rhombohedral ZnInGaO4 (space group R3m, rhombohedral), Zr on the In site (Zr(In)), modeled as ordered, q = +1 defects at 1E20/cm³, no phonon scattering by electrons or holes / PBEsol (partly with r²SCAN force constants) + T-matrix and Boltzmann transport (remark: the same calculation in r2SCAN missed its lab check on dopants that give free carriers; the defect's scattering is probably a little low; the change in the bonds probably reaches beyond the atoms calculated; the real, disordered material conducts heat much less well) / mean phonon-defect scattering rate (0.5 THz): 0.0039 ns⁻¹ / mean phonon-defect scattering rate (1 THz): 0.063 ns⁻¹ / mean phonon-defect scattering rate (1.5 THz): 0.36 ns⁻¹ / mean phonon-defect scattering rate (3 THz): 16 ns⁻¹